Q: What does DFT-HSE06 give for Mg4RuCu3 (#123)?
A: The N(E) within ~0.2 eV of EF is 0.303 states/eV per atom.

Q: What does DFT-r2SCAN give for CrMnPt4Al2 (#123) (remark: not the ground state)?
A: The mean atomic volume is 14.6 Å^3/atom.

Q: What does DFT-r2SCAN give for Zr2MoC2 (#127)?
A: The mean atomic volume is 12.9 Å^3/atom.

Q: What does rVV10 give for carbon ditelluride (CTe2) (#60) ((001) biaxial strain, ε = -1.6%)?
A: The mean atomic volume is 33.1 Å^3/atom.